Calculations on an In atom (bonded to 4 O at 2.06 to 2.12 Å; 2.5 Å from the defect's centre; 0.4 Å into the amorphous Al2O3 from the interface) at an O vacancy (charge +2; 2.0 Å into the amorphous Al2O3 from the interface) in a stack of amorphous Al2O3 on amorphous InGaZnO4 with PBEsol ΔSCF on HSE06 geometries (remark: atoms' shifts narrowly missed their lab check; one small model of the interface; includes a wider rearrangement of the stack) yield a final-state contribution to the In 3d core-level shift relative to the same atom without the defect of -0.03 eV. Calculations on gaseous PbS2 (name: lead disulfide) with B2GP-PLYP-D3(BJ)//ωB97X-D3(BJ) (remark: not checked against measurements) yield an AIE of 9.39 eV, a vertical electron affinity (VEA) of 1.23 eV, an adiabatic electron affinity (AEA) of 2.40 eV and an anion vertical electron detachment energy (VEDE) of 3.33 eV. With RPBE//rev-vdW-DF2, we obtain for SiH* → H* + Si* on Si-precovered Mo(110) (14.3 Si atoms/nm²) (A = 1.12 nm²) (remark: not checked against measurements; the surface itself rearranges; the layer rearranges into a higher form than its reference, and a lower one may exist) a ΔE_rxn (species adsorbed separately) of -0.27 eV. With HSE, we obtain for an O vacancy near the interface of orthorhombic Hf0.5Zr0.5O2(100) on amorphous SiO2 (0.3 Å into the orthorhombic Hf0.5Zr0.5O2 from interface 2, at a site bonded to 1 Hf + 1 Si + 1 Zr) (remark: one site in one model; shallow levels aren't counted; the defect moves or rebonds away from this site; a charge that is stable in HSE06 wasn't tried in r2SCAN) a favored charge state at E_F = E_V of orthorhombic Hf0.5Zr0.5O2 of 2 e and a lowest-formation-energy charge state at the CBM of orthorhombic Hf0.5Zr0.5O2 of -2 e. With r²SCAN, we obtain for the rock-salt TaC(001) / bcc Mo(110) junction (listed from the bottom up, matched at 5:7 surface cells, strained by up to 0.6%, each crystal's close-packed rows turned from the last one's by 9°) (remark: an idealized interface) an interlayer spacing (between the lower TaC and the upper Mo) of 2.18 Å, a shortest C–Mo distance across the interface between the lower TaC and upper Mo slabs of 2.12 Å and a shortest Ta–Mo distance across the interface between the lower TaC and upper Mo slabs of 2.64 Å. Calculations on La on the Hf site (La_Hf) in HfZrO4 [Pc] (polar orthorhombic phase, Hf and Zr in alternate (001) planes, charge +1, spin 1, about C1 symmetry, nucleus: Hf with 7 O at 2.01 to 2.24 Å, 2.2 Å from the atom with the most spin) with DD-PBE0 on HSE06 geometries (remark: a lower, rearranged state exists; the defect's images may have set the spin's place) yield an integrated spin magnetization in the atom's Voronoi volume of -0.017 electrons. Calculations on an O atom (bonded to 4 Zn; 3.57 Å from the defect) at interstitial H (charge -1; as a hydroxyl; nearest metals Zn at 2.2 Å, Zn at 2.3 Å, Zn at 2.4 Å, Zn at 2.6 Å and In at 2.8 Å) in a-In-Zn-O (cation ratio In:Zn = 1:3) with r²SCAN (remark: such values missed their lab check; a learned potential made the glass; it may ionize in a larger cell; metals trap two of the electrons, and in HSE06 such forms are almost never as stable as charge +1) yield an electric quadrupole coupling constant C_Q of the O-17 nucleus of 2.39 MHz and an electric field gradient asymmetry parameter of 0.20. With transition-state theory on r2SCAN+rVV10, we obtain for the reaction [C4H8O]* + Mo(CO)6 → [C4H8O]Mo(CO)5* + CO at a full inhibitor layer of butanal (bound by butanal → C4H8O*; 0.9 per nm²) on amorphous Si3N4 with surface densities of 4.3 NH2 and 4.3 NH per nm² (supercell area 1.16 nm², p_gas = 10 Pa) (remark: not checked against measurements; a higher saddle may lie on the way; from a constrained structure, not a true saddle; its edge-sharing tetrahedra may be unusually reactive; one patch of a glass that a learned potential made; the slab has a lower form; with estimated vibrations) a log10 of the prefactor of the reaction from the adsorbed state in s⁻¹ at 250 °C of 12.2 and a log10 of the first-order rate constant for reaction of the adsorbed species, in s⁻¹, at 250 °C of -11.6. With DFT-LDA, we obtain for an antiparallel bilayer of PtS2 sliding from AbC AcB to AbC BaC stacking (at +2% biaxial strain, sites lettered from the bottom, anions in capitals) (remark: not checked against measurements) a cell parameter a (kept at the isolated-layer value, including the applied strain) of 3.589 Å, a change in electrostatic potential difference across the slab (vacuum above minus vacuum below) of -270.6 mV, a switchable out-of-plane polarization P_2D (half the absolute change in dipole per area) of 1.198 pC/m, a sliding barrier ΔE of 31.48 meV per unit cell, an energy barrier per unit area for interlayer sliding of 2.822 meV/Å² and an interlayer shear strength of 695 MPa. Calculations on Ti(OiPr)4 adsorbed on amorphous HfO2 with 6.7 OH per nm² (molecular adsorption, coverage 0.42 nm⁻²) with HSE06-D3//r2SCAN+rVV10 (remark: not checked against measurements; one small patch, and a learned potential made the glass) yield an E_ads (negative for stable adsorption) of -2.60 eV. With HSE06 on r2SCAN geometries, we obtain for a Zn atom (bonded to 5 O; 3.91 Å from the defect) at an O vacancy holding one H (charge -1; as H on metal; the missing O was bonded to 2 Ga and 2 Zn; nearest metals Ga at 1.5 Å, Ga at 1.6 Å, Zn at 1.9 Å, Zn at 2.4 Å and Zn at 2.9 Å) in a-Ga-Zn-O (cation ratio Ga:Zn = 1:1) (remark: such values missed their lab check; a learned potential made the glass; metals trap two of the electrons, and in HSE06 such forms are almost never as stable as charge +1; the sign means little, as η is near 1) a ⁶⁷Zn quadrupole coupling C_Q (eQV_zz/h) of -14.4 MHz. Calculations on a C atom (bonded to O and 2 C; C-O 1.32 Å, C-C 1.37 to 1.51 Å) of gaseous 2,2,6,6-tetramethyl-3,5-heptanedione (enol) (Hthd) (isolated-molecule calculation) with r2SCAN on r2SCAN+rVV10 geometries yield a Bader effective charge of carbon in the ground state of 0.67 e and a Bader charge on core-ionised C, counting the hole's positive charge of -0.48 e. With B2GP-PLYP-D3(BJ)//ωB97X-D3(BJ), we obtain for the gas-phase dissociative electron attachment e⁻ + GeCl2(OtBu) → GeCl2 + OtBu⁻ (remark: not checked against measurements) a thermodynamic threshold (T = 0 K) of 0.06 eV. With r2SCAN+rVV10, we obtain for the reaction Ru(chd)(CO)3 → Ru(chd)(CO)2* + CO* (Ru(chd)(CO)3 = tricarbonyl(1,3-cyclohexadiene)ruthenium) on clean (111) facet of Cu (supercell area of 0.88 nm²) a d_TS(Ru–C) of the bond cleaved in the reaction of 2.50 Å, a lower bound on the magnitude of the imaginary vibrational frequency at the transition state of 165 cm⁻¹ and a ZPE(TS) − ZPE(separated reactants) of -0.07 eV. Calculations on the Sc–vacancy complex (Sc_Ga–Vac_Ga) in GaN (total magnetic moment 3 μB for q = 0 and 2 μB for q = -1) with DD-r2SCAN (remark: the spin is unsure; such values missed their lab check) yield an E_rel (q = 0, from the q = -1 geometry) of 0.57 eV, a Huang–Rhys factor for lattice relaxation after the charge-state change -1 → 0, evaluated in charge state 0 of 15, an effective vibrational quantum ħΩ at charge 0 along the generalized coordinate Q between charge states 0 and -1 of 33 meV, an E_rel (q = -1, from the q = 0 geometry) of 0.62 eV, a Huang–Rhys factor for lattice relaxation after the charge-state change 0 → -1, evaluated in charge state -1 of 16 and an effective vibrational quantum ħΩ at charge -1 along the generalized coordinate Q between charge states 0 and -1 of 34 meV. With r²SCAN, we obtain for an O atom (bonded to 1 In, 1 Ga and 2 Zn; 3.36 Å from the defect) at interstitial H (charge +1; as a hydroxyl; nearest metals Ga at 2.4 Å, Ga at 2.5 Å, Zn at 2.7 Å, Ga at 3.0 Å and Ga at 3.1 Å) in amorphous InGaZnO4 (remark: such values missed their lab check; a learned potential made the glass) an electric quadrupole coupling constant C_Q of the O-17 nucleus of -1.56 MHz and an electric field gradient asymmetry parameter of 0.37.